ZnBi$_{2}$F$_{8}$ (space group C2/m), (010) face, 3.7 Å thin film / WC / ionization energy: 7.49 eV